Computed values

CoCu₆Al intermetallic (R3̄m); SevenNet-l3i5 (machine-learned potential) (remark: without LO-TO splitting); top zone-centre optical mode: 289 cm^-1
silver manganese tin sulfide (Ag₂MnSnS₄) (I4̄2m), Co_Ag defect, 1-in-8 replacement; PBEsol (remark: doubtful: the moment doesn't fit the electron count, so bands are partly filled on this k-mesh); near-Fermi-level density of states (DOS, window half-width ≈ 0.4 eV): 0.260 states/eV per atom; spin polarization near the Fermi level: -30.19 %; net spin magnetic moment per cell: 21.83 Bohr magnetons; highest spin moment of any atom: 4.003 Bohr magnetons